{"formula": "CoNa3F6", "sg": "P21/c", "xc": "r²SCAN+rVV10", "formation energy per atom [eV/atom]": -2.77}
{"formula": "SnNi2P", "sg": "Pnma", "xc": "DFT (r2SCAN)", "average volume per atom [Å^3/atom]": 14.5}